Computed values

Crystal	Case	Functional	Remark	Arrhenius activation energy at 250 °C, relative to the adsorbed state [eV]	log10 of the rate constant from the adsorbed state in s⁻¹ at 250 °C	Decadic logarithm of the reverse reaction rate constant, k in s⁻¹, at 250 °C	Decadic logarithm of the reaction probability per incident molecule at 250 °C
bare ruthenium(0001)	reaction Ru(EtCp)(dmpd) → C14H19Ru* + H* (by C-H scission; Ru(EtCp)(dmpd) = (2,4-dimethylpentadienyl)(ethylcyclopentadienyl)ruthenium) at a full inhibitor layer of butanal (bound by butanal → C4H7O* + ½ H2; 3.8 per nm²), less one molecule per cell,, lateral cell area 1.57 nm², under 10 Pa of gas	transition-state theory on optB88-vdW//r2SCAN+rVV10	not checked against measurements; with estimated vibrations	0.54	8.8	6.6	-1.8